We ran r2SCAN-D4//ωB97X-D3(BJ) on the gas-phase dissociation SeMe(vinyl) → Se(vinyl) + CH3 (remark: not checked against measurements) and found that its bond cleavage energy at 0 K is 2.39 eV.
We ran harmonic transition-state theory on RPBE//rev-vdW-DF2 on Mo(NH)(PF3)2* → Mo(PF3)2* + NH* on the Mo/N-terminated β-Mo2N(001) surface and found that its log10 k_fwd (s⁻¹) at 200 °C is 4.5, its log10 k_fwd (s⁻¹) at 300 °C is 6.1, its log10 k_fwd (s⁻¹) at 400 °C is 7.1 and its log10 of the reverse rate constant in s⁻¹ at 300 °C, per site at unit coverages is 9.0.
We ran RPBE//rev-vdW-DF2 on the reaction TiF4* + SiCl3* → TiF3* + SiCl3F* on Si-terminated C49-TiSi2(021) (axes a < c < b) (remark: the saddle is only one stage's, and another may be higher; DFT didn't follow the whole path) and found that its ETS − EIS, with the reactants adsorbed separately as the initial state is 1.16 eV.
We ran RPBE//r2SCAN+rVV10 on the etch step Cl(g) → Cl (on its neighbour Si), with none of the surface's bonds parted (the first reaction of Cl• near the Si-Si back bond of (*Si)2SiCl2; once the site has reacted with 1 HCl) on Si(100)-(2×1) surface with every surface dimer terminated by one H per atom (surface area of 1.18 nm² per cell) (remark: r2SCAN+rVV10 missed its lab check on barriers; a barrierless path may exist; another bond may react more easily; its electronic state is in doubt; semilocal DFT tends to lower or remove radicals' barriers; the etchant has already bound at the start; the saddle may be that of another motion; without the halogen atom's spin-orbit coupling) and found that its energy of the TS referenced to the separated reactants is -0.89 eV.